Simulation summary

amorphous SiC:H dielectric whose H atomic fraction is 42% (represented by Si40C44H60), reaction Si-C + CH3OH → Si-OCH3 + H-C of one molecule with one Si-C bond, at one 1.88 Å bond picked as typical, with the attacked Si bonded to 3 C and 1 Si, and the leaving C to 2 H and 2 Si at angles of 101°, 113° and 116° to the bond, with the molecule beside it, before it reacts by r²SCAN+rVV10 (remark: the glass is a bond-switching model) => distance between the attacked Si and the leaving C 1.88 Å, interatomic distance from the attacked Si center to the O of the reacting molecule 5.40 Å, interatomic distance between the reacting molecule's O and the migrating H 0.97 Å, internuclear distance r from the migrating H to the leaving-group C 5.65 Å